Simulation summary

## amorphous HfO2 with a surface OH density of 6.7 nm⁻², F atom (bonded to C; one of 3 alike) of intact adsorbed CF3COOH, adsorbed at an areal density of 0.84/nm²
r2SCAN on r2SCAN+rVV10 geometries results
remark: one small patch, and a learned potential made the glass; at best metastable, as a reacted form is lower; a bond of the surface opens
F Bader charge (ground state): -0.66 e
QTAIM charge of F in the presence of the core hole, including the hole's charge: 0.07 e
Bader electrons gained by the adsorbate upon core-hole creation (overestimates the charge transfer): 0.14

## unpassivated silicon (100) in the p(2×2) tilted-dimer structure, C atom (in CH3Zn; bonded to 3 H and Zn) of reacted ZnMe2 (split into CH3Zn (on Si) and CH3 (on Si)), adsorbed at an areal density of 0.85/nm²
HSE06 ΔSCF on r2SCAN+rVV10 geometries results
remark: not checked against measurements; other products may be lower
core-level C 1s binding-energy shift (relative to C bonded to 3 H and Zn in gaseous ZnMe2): -1.04 eV